Calculated properties

Within PBEsol, the Gd<sub>Cd</sub> defect in cubic CdSe [F-43m] (sublattice concentration 1/16) is found to have a lattice constant a of 6.125 Å, a mean distance from the doped site to its 4 nearest neighbours of 2.769 Å and a change in volume per atom of 2.175 %.